First-principles data

When CaYAgSe3 (P21/m) is calculated with r²SCAN+rVV10, the rms displacement at 298 K (Ag, a) is 0.154 Å, the rms displacement at 298 K (Ag, b) is 0.122 Å, the rms displacement at 298 K (Ag, c) is 0.121 Å, the rms displacement at 298 K (Ca, a) is 0.110 Å, the rms displacement at 298 K (Ca, b) is 0.101 Å and the rms displacement at 298 K (Ca, c) is 0.138 Å. When TaFeO<sub>4</sub> (No. 60) is calculated with r²SCAN+U, the rms displacement at 298 K (Fe, a) is 0.074 Å, the rms displacement at 298 K (Fe, b) is 0.072 Å, the rms displacement at 298 K (Fe, c) is 0.063 Å, the rms displacement at 298 K (Ta, a) is 0.056 Å, the rms displacement at 298 K (Ta, b) is 0.055 Å and the rms displacement at 298 K (Ta, c) is 0.056 Å. We ran r2SCAN on Ti<sub>2</sub>ScN<sub>2</sub> (No. 71) and found that its rms displacement at 298 K (N, a) is 0.060 Å, its rms displacement at 298 K (N, b) is 0.058 Å and its rms displacement at 298 K (N, c) is 0.065 Å. We ran r2SCAN on Al<sub>2</sub>CuIr (No. 67) and found that its rms displacement at 298 K (Al, a) is 0.067 Å, its rms displacement at 298 K (Al, b) is 0.067 Å and its rms displacement at 298 K (Al, c) is 0.072 Å. When Sr3In2As4 (Pnnm) is calculated with r²SCAN+rVV10, the rms displacement at 298 K (Sr, a) is 0.126 Å, the rms displacement at 298 K (Sr, b) is 0.100 Å, the rms displacement at 298 K (Sr, c) is 0.095 Å, the rms displacement at 298 K (In, a) is 0.104 Å, the rms displacement at 298 K (In, b) is 0.093 Å and the rms displacement at 298 K (In, c) is 0.099 Å. We ran r2SCAN on Ga<sub>4</sub>CaSrO<sub>8</sub> (No. 44) and found that its rms displacement at 298 K (Sr, a) is 0.103 Å, its rms displacement at 298 K (Sr, b) is 0.122 Å, its rms displacement at 298 K (Sr, c) is 0.115 Å, its rms displacement at 298 K (Ca, a) is 0.093 Å, its rms displacement at 298 K (Ca, b) is 0.088 Å and its rms displacement at 298 K (Ca, c) is 0.088 Å. We ran r2SCAN on SnMgNd<sub>2</sub>O<sub>6</sub> (No. 14) and found that its rms displacement at 298 K (Nd, a) is 0.069 Å, its rms displacement at 298 K (Nd, b) is 0.067 Å, its rms displacement at 298 K (Nd, c) is 0.069 Å, its rms displacement at 298 K (Mg, a) is 0.069 Å, its rms displacement at 298 K (Mg, b) is 0.070 Å and its rms displacement at 298 K (Mg, c) is 0.067 Å. We ran r²SCAN+U on VMg<sub>3</sub>O<sub>4</sub> (No. 65) and found that its rms displacement at 298 K (O, a) is 0.063 Å, its rms displacement at 298 K (O, b) is 0.064 Å and its rms displacement at 298 K (O, c) is 0.063 Å. When Al<sub>4</sub>GeO<sub>8</sub> (No. 12) is calculated with r2SCAN, the rms displacement at 298 K (O, a) is 0.067 Å, the rms displacement at 298 K (O, b) is 0.060 Å and the rms displacement at 298 K (O, c) is 0.066 Å. We ran r²SCAN+rVV10 on GaOCl (No. 59) and found that its rms displacement at 298 K (Ga, a) is 0.073 Å, its rms displacement at 298 K (Ga, b) is 0.068 Å, its rms displacement at 298 K (Ga, c) is 0.105 Å, its rms displacement at 298 K (O, a) is 0.083 Å, its rms displacement at 298 K (O, b) is 0.070 Å and its rms displacement at 298 K (O, c) is 0.106 Å. When Mo<sub>2</sub>ZrO<sub>8</sub> (No. 12) is calculated with r²SCAN+rVV10, the rms displacement at 298 K (Zr, a) is 0.103 Å, the rms displacement at 298 K (Zr, b) is 0.079 Å, the rms displacement at 298 K (Zr, c) is 0.126 Å, the rms displacement at 298 K (Mo, a) is 0.113 Å, the rms displacement at 298 K (Mo, b) is 0.079 Å and the rms displacement at 298 K (Mo, c) is 0.109 Å. We ran r²SCAN+U on Ce(HCO<sub>2</sub>)<sub>3</sub> (No. 160) and found that its rms displacement at 298 K (O, c) is 0.107 Å and its rms displacement at 298 K (O, perpendicular to c) is 0.128 Å. When AlBaH<sub>5</sub> (No. 33) is calculated with r2SCAN, the rms displacement at 298 K (H, a) is 0.168 Å, the rms displacement at 298 K (H, b) is 0.171 Å and the rms displacement at 298 K (H, c) is 0.167 Å. When AlBaGeF (No. 129) is calculated with r2SCAN, the rms displacement at 298 K (Ba, c) is 0.105 Å, the rms displacement at 298 K (Ba, perpendicular to c) is 0.093 Å, the rms displacement at 298 K (Al, c) is 0.105 Å, the rms displacement at 298 K (Al, perpendicular to c) is 0.089 Å, the rms displacement at 298 K (Ge, c) is 0.095 Å and the rms displacement at 298 K (Ge, perpendicular to c) is 0.091 Å. We ran r2SCAN on KBi2CuS4 (Cmc21) and found that its rms displacement at 298 K (K, a) is 0.133 Å, its rms displacement at 298 K (K, b) is 0.142 Å, its rms displacement at 298 K (K, c) is 0.180 Å, its rms displacement at 298 K (Bi, a) is 0.109 Å, its rms displacement at 298 K (Bi, b) is 0.122 Å and its rms displacement at 298 K (Bi, c) is 0.122 Å. We ran r²SCAN+U on Mn<sub>2</sub>K<sub>2</sub>RbF<sub>7</sub> (No. 139) and found that its rms displacement at 298 K (Rb, c) is 0.116 Å, its rms displacement at 298 K (Rb, perpendicular to c) is 0.117 Å, its rms displacement at 298 K (K, c) is 0.109 Å, its rms displacement at 298 K (K, perpendicular to c) is 0.165 Å, its rms displacement at 298 K (Mn, c) is 0.093 Å and its rms displacement at 298 K (Mn, perpendicular to c) is 0.084 Å.